DFT results

When Na_Mg-Na_Mg in magnesium oxide (charge 0, spin 1, about D2h symmetry, nucleus: Mg with 6 O at 2.03 to 2.12 Å, 2.05 Å from the atom with the most spin, mean of 4 alike) is calculated with DD-PBE0 on HSE06 geometries (remark: HSE06, which gave the structure, may spread the hole too far), the magnesium-25 quadrupole coupling constant eQV_zz/h is -2.56 MHz and the local spin population from Voronoi analysis is -0.004 electrons. We ran r2SCAN on HSE06 geometries on Mg on Ti's site next to a vacancy of O in rutile TiO2 (P42/mnm) (charge -1, spin 1/2, about C1 symmetry, nucleus: Mg with 5 O at 1.95 to 2.04 Å, part of the defect, 3.38 Å from the atom with the most spin) and found that its magnesium-25 quadrupole coupling constant eQV_zz/h is 11.1 MHz and its local spin population from Voronoi analysis is 0.000 electrons. When Mg_Ga-V_P in gallium phosphide (charge -3, spin 1/2, about Cs symmetry, nucleus: Mg with 3 P at 2.59 to 2.64 Å and 3 Ga at 2.80 to 2.95 Å, part of the defect, 2.94 Å from the atom with the most spin) is calculated with DD-PBE0 on HSE06 geometries, the magnesium-25 quadrupole coupling constant eQV_zz/h is -2.73 MHz and the local spin population from Voronoi analysis is 0.065 electrons. We ran DD-PBE0 on HSE06 geometries on B_C-Mg_C in diamond (carbon) (charge 0, spin 1/2, about Cs symmetry, nucleus: Mg with 11 C at 1.87 to 2.59 Å and 1 B at 1.88 Å, part of the defect, 1.92 Å from the atom with the most spin) and found that its magnesium-25 quadrupole coupling constant eQV_zz/h is -26.8 MHz and its local spin population from Voronoi analysis is 0.059 electrons.